First-principles data

Formula & Space group & Method & Remark & Alloy formation enthalpy from the Cm parent compounds YSc2AlN4 and YSc2GaN4 [meV per atom] \\
\hline
ordered YSc2Al0.5Ga0.5N4 & P1 & DFT (LDA) & doubtful: it includes the strain energy of another functional's geometry & 0.955 \\